DFT results

Compound, Symmetry, System, Method, Result
IrPdCuGa, F4̄3m, at 5 GPa, r2SCAN meta-GGA, unit cell dimension a 5.950 Å; crystal density 13.62 g/cm3; average nearest-neighbor distance 2.576 Å; distance from gallium to the closest atom in its first coordination shell 2.576 Å; longest Ga bond length in the first coordination shell 2.576 Å; relative change in volume ΔV/V0 -2.187 %
Cu₂Au₂SnPbO₄, C2, -, DFT (PBEsol), calculated Eg^dir 0.608 eV